{"compound": "Mg4RhPd2Au", "space_group": "R-3m", "system": "(11-20) surface, 6.7 Å film", "method": "r²SCAN", "surface formation energy [J/m²]": 1.24}
{"compound": "In3P2As", "space_group": "Pmn21", "system": "(100) surface, 10.5 Å film", "method": "MACE-MPA-0 (machine-learned potential)", "surface formation energy [J/m²]": 0.53}
{"compound": "(010) Ag2AsS3 surface", "space_group": "Imm2", "system": "5.7 Å thick layer", "method": "r²SCAN", "surface formation energy [J/m²]": 0.27}
{"compound": "Pd2B", "space_group": "Pnnm", "system": "(010) surface, 7.6 Å film", "method": "PBEsol", "surface formation energy [J/m²]": 1.87}
{"compound": "Mg3RhAg2", "space_group": "P-3m1", "system": "(10-10) surface, 11.8 Å film", "method": "HSE06", "remark": "doubtful: it includes the strain energy of another functional's geometry", "surface formation energy [J/m²]": 1.23}
{"compound": "MgCd2SSe2", "space_group": "Imm2", "system": "(100) surface, 12.6 Å film", "method": "r²SCAN", "surface formation energy [J/m²]": 0.45}
{"compound": "TiAu2Al", "space_group": "P4/mmm", "system": "(110) surface, 6.5 Å film", "method": "MS0", "remark": "doubtful: it includes the strain energy of another functional's geometry", "surface formation energy [J/m²]": 1.32}
{"compound": "(110) Al3Pt surface", "space_group": "Pnma", "system": "7.6 Å thick layer", "method": "MACE-MPA-0 (machine-learned potential)", "surface formation energy [J/m²]": 1.10}
{"compound": "(001) CoGeTe surface", "space_group": "Pbca", "system": "16.5 Å thick layer", "method": "HSE06", "surface formation energy [J/m²]": 0.82}
{"compound": "(100) RhIrW2 surface", "space_group": "I4/mmm", "system": "3.9 Å thick layer", "method": "r²SCAN+D3(BJ)", "surface formation energy [J/m²]": 3.68}
{"compound": "(010) La3PSe2 surface", "space_group": "C2/m", "system": "12.7 Å thick layer", "method": "PET-OMat-S (machine-learned potential)", "surface formation energy [J/m²]": 1.10}
{"compound": "(100) NbHfLaN3 surface", "space_group": "P21/m", "system": "11.1 Å thick layer", "method": "r²SCAN", "surface formation energy [J/m²]": 2.20}
{"compound": "W2CoPt", "space_group": "I4/mmm", "system": "(100) surface, 5.6 Å film", "method": "MACE-MPA-0 (machine-learned potential)", "surface formation energy [J/m²]": 2.93}
{"compound": "(010) Sb3Te2Se2 surface", "space_group": "C2/m", "system": "10.7 Å thick layer", "method": "PET-OMAD-S (machine-learned potential)", "surface formation energy [J/m²]": 0.38}
{"compound": "(100) PdEuKO3 surface", "space_group": "C2/m", "system": "6.3 Å thick layer", "method": "HISS", "remark": "doubtful: it includes the strain energy of another functional's geometry", "surface formation energy [J/m²]": 0.71}
{"compound": "(110) AlNiRuMg surface", "space_group": "F-43m", "system": "12.6 Å thick layer", "method": "PBEsol", "surface formation energy [J/m²]": 2.02}